First-principles data

Formula; Symmetry; Theory; Incompressibility [GPa]
ZnNiSi₂O₆; C2/c; r²SCAN; 109
ZrTa₂N₄; C2/m; r²SCAN; 243
Pd₅AgP; P4/mmm; r²SCAN; 165
LaLuPt; P4/nmm; r²SCAN+D4; 74
GaSb₂Te₄; R3̄m; r²SCAN+rVV10; 35
Ba₄SiAs₄; P4̄3n; r²SCAN+rVV10; 42
Zr₂CN; R3̄m; r²SCAN; 247
V₄Zn₅; I4/mmm; r²SCAN; 113